DFT results

Calculations on the transition state for diffusion of O into the Si-terminated C49-TiSi2(021) surface (axes a < c < b, the most weakly bound atom of an adsorbed layer of 9.8 O atoms/nm² (8 per cell), with the others left on the surface, between its most stable site up to 2.37 Å deep and that 2.37 to 4.73 Å deep) with rev-vdW-DF2 (remark: the real surface would probably be partly covered by its own adatoms; the layer reconstructs the surface, and other reconstructions may be lower; a whole plane shifted sideways, so it may depend on the slab's size) yield an O height above the topmost atoms of the clean surface of -3.49 Å, an O–Si nearest-neighbour distance of 1.73 Å, an O–Ti nearest-neighbour distance of 2.01 Å, a minimum separation between this O and the remaining O adatoms of 4.28 Å and an O Bader charge of -1.67 e.

Calculations on the transition state for O diffusion into Pt(111) (most weakly bound O adatom at a coverage of 14.8 atoms/nm² (7 per cell), the rest remaining adsorbed, between its most stable surface site and its most stable subsurface site within 2.15 Å of the surface) with rev-vdW-DF2 (remark: the saddle leads to a state with a displaced host atom) yield an O height above the topmost atoms of the clean surface of 0.14 Å, an O–Pt nearest-neighbour distance of 1.98 Å, a minimum separation between this O and the remaining O adatoms of 2.45 Å and an O Bader charge of -0.74 e.